First-principles data

According to PBE+D3(BJ), Sb₂AlAs₃ in P3m1 (remark: doubtful: it relaxed to a cell whose proportions differ from the given one's by over 8%) has an enthalpy of formation of 0.08 eV/atom. According to MACE-MPA-0 (machine-learned potential), InGa3P3As in Cm has an enthalpy of formation of -0.36 eV/atom. According to DFT (PBEsol), Li₂TaNbO₆ in R3̄ has an enthalpy of formation of -2.70 eV/atom. According to DFT (PBE), Y₆V₆P₁₇ in Fmm2 has an enthalpy of formation of -0.61 eV/atom. At the PET-OMat-S+D3(BJ) (machine-learned potential) level, PbCd3Se4 in Cm shows an enthalpy of formation of -0.48 eV/atom. At the MACE-MPA-0 (machine-learned potential) level, MoZr₂VN₄ in P4mm shows an enthalpy of formation of -1.16 eV/atom. At the DFT-LDA level, WC-type molybdenum mononitride in P6̄m2 shows an enthalpy of formation of -0.75 eV/atom. In the lab, MoN (phase not stated) shows a formation enthalpy of -70 kJ/mol. At the SevenNet-0 (machine-learned potential) level, La₂ScAlO₆ in P4/mmm shows an enthalpy of formation of -3.35 eV/atom. According to DFT (PBE), AuZn₃SbO₆ in R3̄c (remark: doubtful: it includes the strain energy of another functional's geometry) has an enthalpy of formation of -0.82 eV/atom. At the SevenNet-0 (machine-learned potential) level, W3TiS4Se4 in P-6m2 (remark: doubtful: it includes the strain energy of another functional's geometry) shows an enthalpy of formation of -0.81 eV/atom. According to PET-MAD-S 1.6+D3(BJ) (machine-learned potential), InGaSb2 in P3m1 has an enthalpy of formation of -0.18 eV/atom. At the DFT (PBEsol) level, MoSi in Cmmm (remark: doubtful: it includes the strain energy of another functional's geometry) shows an enthalpy of formation of -0.10 eV/atom. At the DFT (PBEsol) level, SbTaC₂ in P6₃mc (remark: doubtful: it relaxed to a cell whose proportions differ from the given one's by over 8%) shows an enthalpy of formation of 0.74 eV/atom. At the MS2 level, GaBN₂ in P3m1 shows an enthalpy of formation of -0.38 eV/atom. According to DFT (PBE), KBaI₃ in P4/mbm has an enthalpy of formation of -1.74 eV/atom. According to PET-OMat-S (machine-learned potential), HfZrC2 in P4/mmm has an enthalpy of formation of -0.96 eV/atom. At the r2SCAN meta-GGA level, AgCrZrS₄ in P2/m (remark: doubtful: it includes the strain energy of another functional's geometry) shows an enthalpy of formation of -1.17 eV/atom. At the r2SCAN meta-GGA level, Ti₂RhGa in Pmmm (remark: doubtful: it includes the strain energy of another functional's geometry) shows an enthalpy of formation of -0.63 eV/atom. At the r2SCAN meta-GGA level, Sc3HfCu8 in R3m shows an enthalpy of formation of -0.18 eV/atom. At the r2SCAN+rVV10 level, Pt2Co2SiTi3 in Pm (remark: doubtful: it includes the strain energy of another functional's geometry) shows an enthalpy of formation of -0.61 eV/atom. At the r2SCAN meta-GGA level, ScY₂AlO₆ in R3 shows an enthalpy of formation of -3.60 eV/atom. At the r2SCAN meta-GGA level, CrFeCoCu in F4̄3m (remark: doubtful: it includes the strain energy of another functional's geometry) shows an enthalpy of formation of 0.27 eV/atom. According to PET-MAD-S 1.6 (machine-learned potential), GaAlPSb in P3m1 has an enthalpy of formation of -0.30 eV/atom. At the revPBE level, RhCo₃ in Cmmm (remark: doubtful: it includes the strain energy of another functional's geometry) shows an enthalpy of formation of 0.05 eV/atom.